DFT results

Zn$_{2}$SSe(11$\bar{2}$0) (R3m, rhombohedral), t$_{film}$ = 7.8 Å
functional: Stillinger-Weber (force field)
surface energy σ: 1.0 J/m²

PdPtF6 (R-3), (11-20) surface, 10.5 Å film
functional: DFT-PBEsol
remark: doubtful: it includes the strain energy of another functional's geometry
surface energy σ: 0.5 J/m²

D022 vanadium trialuminide(100), t$_{film}$ = 5.7 Å
functional: DFT-PBEsol
remark: doubtful: it includes the strain energy of another functional's geometry
surface energy σ: 2.1 J/m²

NiCo$_{2}$Si$_{6}$(11$\bar{2}$0) (P$\bar{3}$m1, trigonal), t$_{film}$ = 7.6 Å
functional: DFT-PBE
surface energy σ: 1.6 J/m²

VNb$_{3}$C$_{2}$(11$\bar{2}$0) (P3m1, trigonal), t$_{film}$ = 4.6 Å
functional: DFT-PBE
surface energy σ: 2.9 J/m²

Pb$_{2}$SSe(11$\bar{2}$0) (R$\bar{3}$m, rhombohedral), t$_{film}$ = 6.4 Å
functional: DFT (LDA)
remark: doubtful: it includes the strain energy of another functional's geometry
surface energy σ: 0.8 J/m²

Pb$_{2}$TeS(110) (P4/mmm, tetragonal), t$_{film}$ = 6.3 Å
functional: DFT-r2SCAN
remark: doubtful: it includes the strain energy of another functional's geometry
surface energy σ: 0.1 J/m²

GaScO$_{3}$(100) (C2/m, monoclinic), t$_{film}$ = 12.5 Å
functional: DFT-PBE
remark: doubtful: it includes the strain energy of another functional's geometry
surface energy σ: 0.5 J/m²